Calculations on the (010) surface plane of SrYCuS3 [P2_1/m, No. 11] (d_slab = 7.7 Å) with HSE06 yield a surface energy of 0.8 J/m². Calculations on the (11-20) surface plane of CdZn3S2Te2 [P3m1, No. 156] (d_slab = 10.3 Å) with HSE06 yield an electron affinity of 3.5 eV. Calculations on Y5Sc3As4P4 [C2/m, No. 12] with r2SCAN yield a formation energy of -1.8 eV per atom. With HSE06, we obtain for a thin (100)-oriented layer of SrMnSi (thickness ≈ 10 Å, indices referred to the ordered cell) a calculated band gap of 0.0 eV. With HSE06, we obtain for the (010) surface plane of YNb2O6 [C2/m, No. 12] (d_slab = 3.8 Å) a density of states within about 0.2 eV of the Fermi level of 0.221 states/eV per atom. Calculations on the (10-10) surface plane of MgLaIr2Ge2 [P-3m1, No. 164] (d_slab = 7.5 Å) with HSE06 yield a calculated band gap of 0.0 eV. With r²SCAN+SOC, we obtain for Y5PtZn4 [P4/mmm, No. 123] a density of states within about 0.2 eV of the Fermi level of 0.751 states/eV per atom. With HSE06+D3(BJ), we obtain for a 2D sheet of AsSeCl [P6_3mc, No. 186] (1-layer-thick film) (remark: doubtful) an ionization potential of 7.3 eV. Calculations on Bi-site Sn (Sn_Bi) in Ba2ZnBi2 [C2/c, No. 15] (on 1 of 12 sublattice sites) with PBEsol (remark: doubtful) yield a substitution energy of 0.7 eV. With rVV10, we obtain for a 2D sheet of Ag2RuBr6 [R-3, No. 148] (1-layer-thick film) a cleavage energy of 0.3 J/m². With PBEsol, we obtain for the (100) surface plane of CoAlGe [P4/nmm, No. 129] (d_slab = 9.7 Å) a net magnetic moment of 0.0 μB per atom. With PBEsol, we obtain for Sc2InN3 [P4/nmm, No. 129] a volume of 12 Å³ per atom.